First-principles data

| Formula | Space group | Functional | Computed bandgap energy [eV] |
|---|---|---|---|
| monoclinic NiPd$_{2}$Pt | C2/m | HSE | 0.00 |
| monoclinic PbGa$_{2}$Br$_{8}$ | C2/m | HSE | 4.14 |